[WC] YSc2GaO (Cmcm): N(E) within ~0.4 eV of EF = 0.766 states/eV per atom
[hybrid DFT (HSE06)] Nb6PdGa (Pm-3), silicon at the gallium position (Si_{Ga}), on 1 of 4 sublattice sites: N(E) within ~0.4 eV of EF = 0.948 states/eV per atom